DFT results

- triclinic Ga2Mn3O8 in P-1: r2SCAN (remark: the magnetic order is undecided) total magnetic moment per atom 0.85 Bohr magnetons per atom
- KAlSe2 in I-42d: PBE total magnetic moment per atom 0.00 Bohr magnetons per atom
- triclinic PtCa6I10 in P-1: HSE06 theoretical min. direct gap 3.16 eV
- orthorhombic Pt3Rb2O8 in Pmma: r2SCAN+rVV10 theoretical density 7.09 g/cm³, energy above the convex hull of competing phases 18 meV per atom, cohesive energy E_c 4.19 eV per atom